First-principles data

At the optB88-vdW//rev-vdW-DF2 level, the decomposition of SiH4* to SiH3* + H* over silicon-terminated tetragonal WSi2(112) with preadsorbed tungsten (18.5 atoms/nm²) (lateral cell area: 1.24 nm²) (remark: the same calculation in rev-vdW-DF2 missed its lab check on clean surfaces' barriers; the surface itself rearranges; the layer rearranges into a higher form than its reference, and a lower one may exist; the layer is metastable; only an estimate, as no saddle converged; it binds differently on the clean surface) shows a coverage-induced shift of the transition-state energy from its clean-surface value, both relative to the gas phase of -2.54 eV.
According to transition-state theory on PBEsol with r²SCAN+rVV10's prefactor, a single Sb atom adsorbed at the B step edge (triangular microfacet) of Cu(111) (remark: the same calculation in r2SCAN+rVV10 missed its lab check on barriers) has a per-path rate constant for hopping along the foot of the step at 25 °C of 760000 s⁻¹, a per-path rate constant for hopping along the foot of the step at 100 °C of 1.4e+07 s⁻¹, a per-path rate constant for hopping along the foot of the step at 250 °C of 4.1e+08 s⁻¹ and a per-path rate constant for hopping along the foot of the step at 400 °C of 2.6e+09 s⁻¹.
At the r²SCAN molecular dynamics level, one impact of a neutral 25 eV Ar atom on α-quartz SiO2(0001) with 9.7 geminal silanols per nm² after 6.3 OH per nm² were exchanged for F (0 K slab, normal-incidence trajectory whose line lies 0.42 Å from F at the top and 1.70 Å from H 0.1 Å under the top) (remark: the total energy wasn't well conserved; one trajectory, not a mean) shows a kinetic energy of the atoms remaining in or on the target in the last MD frame (352 fs) of 4.83 eV, a final potential energy gain after 352 fs of 9.17 eV and an energy dissipated by the damping representing the surrounding solid by the end of the 352 fs run of 11.14 eV.
According to ωB97M-V/C-PCM//B3LYP-D4, Y-O bond breaking by H3PO4(aq) in Y2O3 modeled as an Y(OH)F(H2O)-OY(OH)2(H2O) cluster (3 additional explicit waters, etchant concentration 1 mol/L, via initial coordination of the entering group to the metal) (remark: this method missed its lab check; the vibrations don't confirm a saddle; the metal has fewer neighbors than in many solids, so may react far more easily than its film; the metal may hold too few waters; ωB97M-V's barriers on metals are below measured ones; forms with a further bridge, which can be much lower, were left out) has an effective activation Gibbs energy at 25 °C (maximum rise above the lowest preceding minimum, reactants included) of 69.3 kJ mol⁻¹ and a base-10 logarithm of the per-bond Eyring rate in s⁻¹ at 25 °C and an etchant concentration of 1 mol L⁻¹ of 0.6.
According to HSE06 on r²SCAN geometries, an O atom (bonded to 3 Ga at 1.86 to 1.91 Å) (the higher in coupling of 2 such) in amorphous GaZnO_x (Ga/Zn = 5/1) (non-defective cell, melt-quench realization 3) (remark: such values missed their lab check; a learned potential made the glass) has a ¹⁷O quadrupolar coupling constant C_Q of 6.52 MHz.
According to RPBE on r²SCAN geometries, Bi substituting for Co in cobalt disilicide (Fm-3m, cubic) (remark: not checked against measurements) has a defect formation energy of dissolved Bi, chemical potentials fixed by bulk Bi and bulk Co of 5.02 eV.
At the rev-vdW-DF2 level, the reaction Ni(tmeda)Cl2* → Ni(tmeda)Cl* + Cl* on Ni/Si-terminated NiSi(111) precovered with 5.2 CH3 per nm² (1.54 nm² cell, tmeda: tetramethylethylenediamine) (remark: this method missed its lab check on clean surfaces' barriers; DFT didn't follow the whole path) shows an activation energy (Ea) relative to the adsorbed reactant state of 1.00 eV and a saddle-point energy with respect to the gaseous reactant of 0.39 eV.
At the DFT (r2SCAN) level, polar orthorhombic (Pca21) ZrO2 ((011) film, -2% biaxial strain, homogeneous switching via the tetragonal phase) (remark: the same calculation in r2SCAN+rVV10 missed its lab check; real films switch at far lower fields) shows an ideal coercive field from the steepest point of the switching energy profile, forward of 9.6 MV/cm and a homogeneous-switching coercive field from the path's steepest slope, backward of 9.7 MV/cm.
According to PBEsol on rescaled r²SCAN geometries, the C-F pair (interstitial C and F off-centre on a vacant Rh site) in rhodium (Fm-3m, cubic) (108-site cell, pair separation 3.75 Å, no common host neighbours, C with 6 and F with 3 Rh neighbours) (remark: not checked against measurements; may include binding to the vacancy beside F) has an E_bind (> 0 attractive, < 0 repulsive) of 0.287 eV.
According to r²SCAN+rVV10, a shorted capacitor of tetragonal (P4mm) BaTiO3 (001) between Al(001) electrodes (16 cation planes thick, ending in TiO2 below and BaO above, fcc Al strained to fit the film, started as one domain, polarized away from the top interface) (remark: not checked against measurements; an electrode reconstructed; carriers spilled into the film in r2SCAN+rVV10, so barriers and fields reflect a pinned band edge, not the interface) has a normalized out-of-plane polarization P/P_bulk in the middle of the film of 83 %.
At the DFT (PBEsol) level, nickel (Fm-3m, cubic) (under uniaxial tension along [100], all other stress components relaxed) (remark: past the first instability in PBEsol) shows a minimum Ni–Ni distance at maximum stress among atoms that are neighbors in the unstrained crystal of 2.29 Å and a d_max(Ni–Ni) at peak stress over the neighbour pairs of the undeformed lattice of 2.88 Å.
According to DFT (r2SCAN), one carbon atom introduced into the amorphous Ti35Al15N50 structure (one supercell, rate-limiting saddle of the lowest-barrier percolating path, N at 1.90 Å and Ti at 1.94, 2.15 and 2.19 Å nearby, without ZPE) (remark: not checked against measurements; the glass itself settled at a site, which makes this unsure; for H in metallic glasses such barriers are mostly above the measured ones; a learned potential made the glass) has an energy barrier to diffusion E_diff of 3.32 eV.
According to r²SCAN+rVV10//rev-vdW-DF2, the reaction AlH3(N(CH3)3)* → AlH2(N(CH3)3)* + H* on Al-terminated RuAl(100) precovered with 2.5 Me-amd per nm² (1.61 nm² cell, Me-amd: N,N'-dimethylacetamidinate) (remark: the same calculation in rev-vdW-DF2 missed its lab check on clean surfaces' barriers; any barrier to entering the layer is left out) has a saddle-point energy with respect to the gaseous reactant of -0.88 eV.
At the one-shot HSE06 on r²SCAN+rVV10 orbitals and geometries level, a substrate-free Hf0.5Zr0.5O2 film with a thickness of 6 cation layers, cut parallel to the (010) plane of the polar Pca21 crystal (polar axis c, Hf and Zr in alternate planes, 2×1 cell, bare, doped with 2 Y for Hf and 1 O vacancy per 53 Å² cell, dopants in the second cation layer) (remark: not checked against measurements; includes a move of the O vacancy to the surface; the k-mesh can miss a band edge) shows an IE (dopant-side face) of 7.98 eV, an ionization energy I of the face farther from the dopants of 8.88 eV, an electron affinity Eea of the film face nearer the dopant atoms of 2.66 eV, a far-side electron affinity of 3.56 eV and a calculated band gap Eg (counting any surface states) of 5.32 eV.
According to HISS, Ca substituting for Ga paired with a vacancy on the O sublattice in β-gallium oxide (C2/m, monoclinic) (CN(Ga site) = 4 O at 1.84 Å on average, CN(O site) = 3 Ga at 1.91 Å on average, total moment 1 μ_B in the +2 charge state and 0 μ_B in the +1 charge state, using the metastable structure of the +1 charge state) (remark: such values missed their lab check) has a vertical emission energy for radiative capture of an electron by the defect in charge state +2 of 2.70 eV.
At the rev-vdW-DF2 level, a bilayer of GaSe-type Ga2SSe (Se-Ga-Ga-S from the bottom) on SnS2 in AbC BaaB stacking (atomic planes listed from the bottom, A/B/C for anions, layers strained to share one in-plane unit cell) (remark: not checked against measurements) shows a VBM energy with the top-side vacuum level set to zero of -6.261 eV and a conduction band minimum relative to the top vacuum level of -5.709 eV.
At the DFT (r2SCAN) level, an O atom (bonded to 4 In at 2.15 to 2.22 Å) in amorphous In-Ga oxide (In:Ga = 3:1) (defect-free, quenched sample 5) (remark: such values missed their lab check; a learned potential made the glass) shows a ¹⁷O quadrupolar coupling constant C_Q of -1.84 MHz and an asymmetry ηQ of the quadrupole coupling tensor of 0.40.
At the DD-PBE0 level, the F_O defect in a-In-Zn-O (In/Zn = 2/1) (remark: a learned potential made the glass; not checked against measurements; a lower hop is often missed; one hop doesn't show how mobile it is; the sites that gave a value needn't be typical) shows a standard deviation across sites of the lowest single-hop activation energy of F, charge +1 of 0.31 eV.
At the HSE06 on r²SCAN geometries level, a recoiling S atom in molybdenum disulfide (2H polytype, coordinated by 3 Mo, 150-atom supercell, T = 0 K, r2SCAN+rVV10 lattice parameters, recoil direction about 3° from [10-10] and 65° from the direction to a bonded neighbor, impact parameter 1.4 Å with the Mo atom 3.7 Å ahead, single trajectory at a recoil energy of 15.7 eV) (remark: not checked against measurements) shows a total formation energy of the relaxed residual defects of 6.06 eV.
According to hybrid DFT (HSE06), C on N's site with added H near the interface of pseudomorphic Al0.25Ga0.75N on GaN(0001) (4.2 Å into the GaN from interface 1, the Ga face, (0001), of GaN against Al0.25Ga0.75N) (remark: one site in one model; not checked against measurements) has a H dissociation energy to an interstitial site 5.3 Å into GaN, EF at EV of GaN (positive if bound) of 0.24 eV, an Eb (positive = bound) vs. H_i at 5.3 Å depth in GaN, EF = (EV + EC)/2 of GaN of 1.18 eV and a binding energy (bound if positive) versus interstitial H at a depth of 5.3 Å in GaN, Fermi energy at the CBM of GaN of 0.50 eV.
At the r²SCAN-D4//ωB97X-D3(BJ) level, the gas-phase ion-pair formation e⁻ + SeMe(NiPr2) → Se(NiPr2)⁺ + CH3⁻ + e⁻ (remark: not checked against measurements) shows a thermochemical threshold Eth(0 K) of 9.29 eV.
At the binary-encounter-Bethe (BEB) theory on G0W0 levels//ωB97X-D3(BJ) level, gaseous Cu(acac)(CNMe) (name: (acetylacetonato)(methyl isocyanide)copper) (remark: not checked against measurements) shows a 50 eV total electron ionisation (EI) cross-section of 25.0 Å², a 70 eV total electron ionisation (EI) cross-section of 27.1 Å², a 100 eV total electron ionisation (EI) cross-section of 27.2 Å², a 200 eV total electron ionisation (EI) cross-section of 22.9 Å², a 500 eV total electron ionisation (EI) cross-section of 14.4 Å² and a 1000 eV total electron ionisation (EI) cross-section of 9.03 Å².
At the ωB97X-D3(BJ) level, the pre-reactive complex for the protonolysis reaction HfI4 + HCOOH → Hf(HCOO)I3 + HI in the gas phase (spin multiplicity 1) shows a d(H–I) for the bond formed by the reaction of 2.43 Å and a Mayer bond order (MBO) of the H–I bond created during the reaction of 0.17.
According to r²SCAN+rVV10//rev-vdW-DF2, the reaction tmm* → CH2C(CH)CH2* + H* on Al-terminated Ni2Al3(10-11) (tmm: trimethylenemethane) (remark: not checked against measurements) has a ΔEr (each adsorbed species calculated separately) of 0.34 eV.